Calculated properties

optB88-vdW//r²SCAN+rVV10 run on OH-terminated amorphous SiO2 (4.1 OH nm⁻²), reaction [C2H2N3]* + Hf(NMe2)4 → NMe2* + [C2H2N3]Hf(NMe2)3 (Hf(NMe2)4 = tetrakis(dimethylamido)hafnium) at a full inhibitor layer of 1,2,4-triazole (bound by triazole + OH* → C2H2N3* + H2O; 3.4 per nm²), less one molecule per cell,, 1.45 nm² cell (remark: not checked against measurements; one patch of a glass that a learned potential made; the slab has a lower form) finished: ETS − E(separated reactants) = -1.03 eV, activation energy from the adsorbed state = 0.31 eV, ΔE_rxn (separated reactants → adsorbed products) = -2.19 eV, overall energy change of reaction from isolated reactants to isolated products = -0.75 eV